First-principles data

| Compound | Case | Functional | Remark | Shortest Ti–Mo interatomic distance [Å] | Bader partial charge on the Ti solute [e] | Δδ_n (normal expansion, relative to clean GB) [Å] |
|---|---|---|---|---|---|---|
| Ti at the Σ3 (112) coherent twin (symmetric tilt about [1-10]) in bcc Mo | taking the place of molybdenum atoms, 2.74 solute atoms per square nanometre | DFT-r2SCAN | the solute's site lies off the boundary plane | 2.76 | 1.20 | 0.00 |